First-principles data

tetragonal Y5Bi4S [I4/m] was studied in r2SCAN+rVV10, where its density of states at the Fermi level with spin-orbit coupling equals 0.25 per eV per atom.
Within DFT (r2SCAN), YReB4 [Pbam] (remark: metallic, and in good metals electrons carry most of the heat) is found to have a Pugh's ratio B/G of 1.17, a longitudinal speed of sound of 7.74 km/s, a transverse wave speed cT of 4.89 km/s, a Debye-averaged speed of sound of 5.38 km/s, a Debye temp. of 735 K and a minimum lattice thermal conductivity κ_min of 2.1 W/mK.
Within DFT (r2SCAN), tetragonal ZrPd6Au [P4/mmm] (remark: metallic, and in good metals electrons carry most of the heat) is found to have a Pugh's ratio B/G of 3.06, a longitudinal speed of sound of 4.59 km/s, a transverse wave speed cT of 2.19 km/s, a Debye-averaged speed of sound of 2.46 km/s, a Debye temp. of 292 K and a minimum lattice thermal conductivity κ_min of 0.79 W/mK.
Within r2SCAN+rVV10 shifted to the HSE06 gap, orthorhombic K2CaI2Br2 [Immm] is found to have an E_onset (direct absorption, α = 1/μm) of 4.73 eV, a calculated E_onset − Eg of 0.64 eV, an E_onset (direct absorption, α = 10/μm) of 5.61 eV, an α_direct at λ = 589 nm of 0.00 per μm and an ideal solar cell efficiency η (thickness L = 0.5 μm, direct absorption) of 0.0 %.
hexagonal Fr5Pt3N3 [P-62m] was studied in r2SCAN+rVV10, where its density of states at the Fermi level with spin-orbit coupling equals 0.34 per eV per atom.
Within DFT (r2SCAN), tetragonal Sr2SmCu2NbO8 [I4/mcm] (remark: 4f levels left out; 4f moments left out) is found to have a pressure derivative of the band gap of 4.1 meV/GPa, a calculated band gap volume deformation potential of -0.58 eV, a calculated aV (lowest direct gap) of 0.17 eV, a slope of ln(magnetic moment) vs. ln(volume) of 0.29 and a bulk modulus B of 141 GPa.
Ag2BeGeO4 [I-4] was studied in DFT (r2SCAN), where its occupation n_4d per Ag atom equals 9.9, its normalized first moment of the occupied Ag 4d projected density of states about the VBM equals -1.80 eV, its occupation n_4s per Ge atom equals 0.6, its normalized first moment of the occupied Ge 4s projected density of states about the VBM equals -8.10 eV, its occupation n_4p per Ge atom equals 1.1 and its normalized first moment of the occupied Ge 4p projected density of states about the VBM equals -5.11 eV.
Within DFT (r2SCAN), orthorhombic Ba12InSi5 [Immm] is found to have an occupation n_3p per Si atom of 4.0 and an EF-referenced center of mass of the occupied Si 3p partial DOS of -1.25 eV.
monoclinic C14H10Cl4 [P21] was studied in r2SCAN+rVV10, where its CBM effective mass equals 5.10 m0.
tetragonal Cs2RbSr2Br7 [I4/mmm] was studied in r2SCAN+rVV10, where its effective hole mass parallel to the ab plane equals 4.2 m0 and its hole effective mass along the c axis equals 8.2 m0.
orthorhombic SrAgBi [Pnma] was studied in r2SCAN+rVV10, where its shortest Ag–Bi bond length equals 2.88 angstrom and its shortest Sr–Ag bond length equals 3.39 angstrom.
tetragonal LiMnInCl6 [P42nm] was studied in r2SCAN+U, where its occupation n_3d per Mn atom equals 5.2, its normalized first moment of the occupied Mn 3d projected density of states about the VBM equals -2.60 eV, its occupation n_5s per In atom equals 0.8, its normalized first moment of the occupied In 5s projected density of states about the VBM equals -6.64 eV, its occupation n_5p per In atom equals 1.4 and its occupation n_3p per Cl atom equals 5.6.